Calculated properties

crystal; case; theory; remark; binding energy Eb of the ruthenium 3d5/2 level with respect to the Fermi energy after calibration to one experimental line [eV]; Ru 3d5/2 binding energy shift relative to the substrate peak [eV]; Ru 3d5/2 BE shift from the substrate line (initial-state part only) [eV]; final-state (screening) contribution to the Ru 3d5/2 binding energy shift from the substrate line [eV]
bare Ru(0001); "surface Ru atom (bonded to 9 Ru, and to O of the adsorbate; level with the adsorbate-free surface's top heavy atom) beside reacted MoOCl4 (split into ClMoO (on Ru) and 3 × Cl (on Ru)), coverage 0.99 per nm²"; r²SCAN ΔSCF on r²SCAN+rVV10 geometries; "its lab check passed, but had no case like this; other products may be lower"; 279.93; -0.06; -0.01; -0.05